Task: estimate the r2SCAN+rVV10 shifted to the HSE06 gap result for AlCl₂CuI₂ (C2, #5).
Answer: index of refraction at 589 nm along a principal axis tilted 5° from a 1.92, refractive index nb at 589 nm 1.92 and principal refractive index at 589 nm (axis nearly normal to the ab plane) 1.97

Task: estimate the r2SCAN shifted to the HSE06 gap result for Cr₂Rb₃S₆Sc (C2/m, #12).
Answer: refractive index along c* at a wavelength of 589 nm 2.38, refractive index nb at 589 nm 2.65 and na(589 nm) 2.65

Task: estimate the r2SCAN shifted to the HSE06 gap result for CuKS₄Sc₂ (Cmcm, #63).
Answer: na(589 nm) 2.87, refractive index nb at 589 nm 2.78 and RI at 589 nm (along c) 2.98

Q: What does r2SCAN+U shifted to the HSE06 gap give for Ra2La2Fe4O11 (Cmmm)?
A: The na(589 nm) is 2.29, the refractive index nb at 589 nm is 2.28 and the RI at 589 nm (along c) is 2.31.

Task: estimate the r2SCAN+U shifted to the HSE06 gap result for LiFe(AsO4)(CO3) (P1).
Answer: refractive index at 589 nm in a direction 18° from the b axis 1.83, index of refraction at 589 nm along a principal axis tilted 28° from a 2.10 and index of refraction at 589 nm for light polarized 13° from the c-axis 3.62

Q: What does r2SCAN shifted to the HSE06 gap give for Eu₂O₅PdRa (P4/mbm, #127)?
A: The ordinary-ray index of refraction at a wavelength of 589 nm is 3.20 and the RI at 589 nm (along c) is 3.37.

Task: estimate the r2SCAN shifted to the HSE06 gap result for Na4CuAuP2 (C2/m).
Answer: RI at 589 nm (along c) 1.57, refractive index nb at 589 nm 2.76 and na(589 nm) 3.59

Q: What does r2SCAN shifted to the HSE06 gap give for Cu₂Se₂Sr (Fddd, #70)?
A: The na(589 nm) is 3.19, the refractive index nb at 589 nm is 2.93 and the RI at 589 nm (along c) is 3.28.

Task: estimate the r2SCAN+U shifted to the HSE06 gap result for FeLu₂MgO₆ (P-1, #2).
Answer: refractive index at 589 nm in a direction 57° from the b axis 2.14, refractive index at 589 nm in a direction 33° from the b axis 2.48 and index of refraction at 589 nm along a principal axis tilted 29° from a 2.57

Task: estimate the r2SCAN+rVV10 shifted to the HSE06 gap result for Cl₂Gd₂Ge (P-3m1, #164).
Answer: ordinary-ray index of refraction at a wavelength of 589 nm 2.06 and RI at 589 nm (along c) 3.24

Task: estimate the r2SCAN+rVV10 shifted to the HSE06 gap result for C₈H₁₄O₄ (P1, #1).
Answer: index of refraction at 589 nm for light polarized 24° from the c-axis 1.55, refractive index at 589 nm in a direction 51° from the b axis 1.58 and index of refraction at 589 nm along a principal axis tilted 24° from a 1.62

Task: estimate the r2SCAN+rVV10 shifted to the HSE06 gap result for CH₃O₃ (P2₁/c, #14).
Answer: refractive index nb at 589 nm 1.50, index of refraction at 589 nm along a principal axis tilted 41° from a 1.57 and index of refraction at 589 nm for light polarized 27° from the c-axis 1.65

Q: What does r2SCAN+rVV10 shifted to the HSE06 gap give for Rb2PdSe2 (Immm)?
A: The na(589 nm) is 3.17, the refractive index nb at 589 nm is 2.64 and the RI at 589 nm (along c) is 2.07.

Task: estimate the r2SCAN shifted to the HSE06 gap result for Co₅KSe₈ (C2/m, #12).
Answer: index of refraction at 589 nm along a principal axis tilted 49° from a 3.11, index of refraction at 589 nm for light polarized 33° from the c-axis 2.67 and refractive index nb at 589 nm 3.51

Q: What does r2SCAN shifted to the HSE06 gap give for CoGa₂S₄ (I-42m, #121)?
A: The ordinary-ray index of refraction at a wavelength of 589 nm is 2.39 and the RI at 589 nm (along c) is 2.50.

Q: What does r2SCAN+rVV10 shifted to the HSE06 gap give for C₁₆H₁₆BeN₂O₃ (P-1, #2)?
A: The refractive index at 589 nm in a direction 20° from the b axis is 1.75, the index of refraction at 589 nm along a principal axis tilted 26° from a is 1.79 and the index of refraction at 589 nm for light polarized 26° from the c-axis is 2.11.

Task: estimate the r2SCAN+U shifted to the HSE06 gap result for As₄Mg₃Mn₃O₁₆ (P2₁/c, #14).
Answer: index of refraction at 589 nm along a principal axis tilted 9° from a 1.74, refractive index nb at 589 nm 1.77 and principal refractive index at 589 nm (axis nearly normal to the ab plane) 1.78

Q: What does r2SCAN shifted to the HSE06 gap give for CeNpO₂Te (I4mm, #107)?
A: The ordinary-ray index of refraction at a wavelength of 589 nm is 2.69 and the RI at 589 nm (along c) is 2.66.

Q: What does r2SCAN+rVV10 shifted to the HSE06 gap give for HfK₄S₄ (P-1, #2)?
A: The index of refraction at 589 nm for light polarized 42° from the c-axis is 1.91, the refractive index at 589 nm in a direction 24° from the b axis is 1.93 and the index of refraction at 589 nm along a principal axis tilted 23° from a is 1.95.

Q: What does r2SCAN+rVV10 shifted to the HSE06 gap give for C₇H₈ClNO₆ (P-1, #2)?
A: The refractive index at 589 nm in a direction 31° from the b axis is 1.54, the index of refraction at 589 nm for light polarized 9° from the c-axis is 1.83 and the index of refraction at 589 nm along a principal axis tilted 42° from a is 1.89.

Task: estimate the r2SCAN shifted to the HSE06 gap result for CuS₂Tb (P2₁/c, #14).
Answer: na(589 nm) 2.99, refractive index nb at 589 nm 3.14 and refractive index along c* at a wavelength of 589 nm 3.16

Task: estimate the r2SCAN+rVV10 shifted to the HSE06 gap result for C₁₄H₁₄ClNO₆ (P-1, #2).
Answer: refractive index at 589 nm in a direction 46° from the b axis 1.54, index of refraction at 589 nm along a principal axis tilted 36° from a 1.85 and index of refraction at 589 nm for light polarized 25° from the c-axis 2.05

Task: estimate the r2SCAN shifted to the HSE06 gap result for NpTa3O10 (Fddd).
Answer: na(589 nm) 2.01, refractive index nb at 589 nm 2.00 and RI at 589 nm (along c) 2.12

Task: estimate the r2SCAN+U shifted to the HSE06 gap result for Co₄LaO₁₂Sr₃ (Pm, #6).
Answer: refractive index at 589 nm in a direction 6° from the b axis 2.38, index of refraction at 589 nm for light polarized 8° from the c-axis 2.44 and refractive index at 589 nm nearly normal to the bc plane 2.73